First-principles data

Within HSE, MgPt<sub>2</sub>In (space group Cmcm, No. 63) is found to have an electronic density of states near the Fermi level (within about 0.2 eV) of 0.210 states/eV per atom.
Nb<sub>3</sub>S<sub>3</sub>SeTe<sub>2</sub> (space group Cm, No. 8) was studied in r2SCAN+D3(BJ), where its electronic density of states near the Fermi level (within about 0.2 eV) equals 0.831 states/eV per atom.
Within HSE, Ru<sub>2</sub>Pt (space group C2/c, No. 15) is found to have an electronic density of states near the Fermi level (within about 0.2 eV) of 0.751 states/eV per atom.
Ta2GaC MAX phase (space group P63/mmc) (+1.2% biaxial strain in the (0001) plane) was studied in GGA-PBEsol, where its electronic density of states near the Fermi level (within about 0.2 eV) equals 0.397 states/eV per atom, its E(ε) − E(0) equals 3.824 meV/atom and its mean biaxial stress (tension positive) equals 3.617 GPa.